Calculated properties

Q: What does revTPSS give for Ga5P3As2(11-20) (space group #160) (3.9 Å thick film) (remark: doubtful: it includes the strain energy of another functional's geometry)?
A: The surface formation energy is 0.53 J m-2.

Task: estimate the PBE result for Al3In2P5(100) (space group #44) (8.0 Å thick film) (remark: doubtful: it includes the strain energy of another functional's geometry).
Answer: surface formation energy 0.73 J m-2

Q: What does PBE give for InScN2(11-20) (space group #166) (4.9 Å thick film) (remark: doubtful: it includes the strain energy of another functional's geometry)?
A: The surface formation energy is 2.17 J m-2.

Q: What does LDA give for In2Ni3Sb2(010) (space group #8) (10.2 Å thick film) (remark: doubtful: it includes the strain energy of another functional's geometry)?
A: The surface formation energy is 1.28 J m-2.